{"formula": "OH-terminated amorphous SiO2 (4.1 OH/nm²)", "case": "reaction O-H* + O-InMe2* → (O)2InMe* + CH4 (later ligand exchange; following O-H* + InMe3 → O-InMe2* + CH4; the grafted In is bonded to one O of the surface), 1.45 nm² cell", "xc": "r²SCAN+rVV10", "remark": "one patch of a glass that a learned potential made", "H-C distance at the transition state (a bond that the reaction forms) [Å]": 1.37, "In-O distance at the transition state (a bond that the reaction forms) [Å]": 2.18, "O-H distance at the transition state (a bond that the reaction breaks) [Å]": 1.28, "In-C distance at the transition state (a bond that the reaction breaks) [Å]": 2.31, "lower bound on the transition state's imaginary frequency [cm-1]": 1189}
{"formula": "β-Si3N4(0001) with 6.0 surface NH2 and 6.0 surface NH species per square nanometre", "case": "reaction N-InMe2* + NH3 → N-InMe(NH2)* + CH4 (co-reactant's ligand exchange; following N-H* + InMe3 → N-InMe2* + CH4; the grafted In is bonded to one N and two NH2 of the surface), 1.50 nm² cell", "xc": "r²SCAN+rVV10", "H-C distance at the transition state (a bond that the reaction forms) [Å]": 1.57, "In-N distance at the transition state (a bond that the reaction forms) [Å]": 2.34, "N-H distance at the transition state (a bond that the reaction breaks) [Å]": 1.18, "In-C distance at the transition state (a bond that the reaction breaks) [Å]": 2.92, "lower bound on the transition state's imaginary frequency [cm-1]": 780}
{"formula": "monoclinic ZrO2(001) with a bridging hydroxyl coverage of 7.5 OH/nm²", "case": "reaction O-H* + AlMe2(OiPr) → O-AlMe(OiPr)* + CH4 (first ligand exchange), 1.07 nm² cell", "xc": "r²SCAN+rVV10", "H-C distance at the transition state (a bond that the reaction forms) [Å]": 1.28, "Al-O distance at the transition state (a bond that the reaction forms) [Å]": 1.76, "O-H distance at the transition state (a bond that the reaction breaks) [Å]": 1.37, "Al-C distance at the transition state (a bond that the reaction breaks) [Å]": 2.16, "lower bound on the transition state's imaginary frequency [cm-1]": 765}
{"formula": "a-Ta2O5 with a surface OH coverage of 4.7 per nm²", "case": "reaction O-H* + HfCp2Me2 → O-Hf(C5H5)2Me* + CH4 (HfCp2Me2 = bis(cyclopentadienyl)dimethylhafnium), 1.27 nm² cell", "xc": "r²SCAN+rVV10", "remark": "one patch of a glass that a learned potential made; the saddle covers only part of the step; the slab has a lower form", "H-C distance at the transition state (a bond that the reaction forms) [Å]": 1.43, "Hf-O distance at the transition state (a bond that the reaction forms) [Å]": 3.43, "O-H distance at the transition state (a bond that the reaction breaks) [Å]": 1.19, "Hf-C distance at the transition state (a bond that the reaction breaks) [Å]": 2.36, "lower bound on the transition state's imaginary frequency [cm-1]": 897, "zero-point correction to the transition-state energy (relative to the separated reactants) [eV]": -0.03}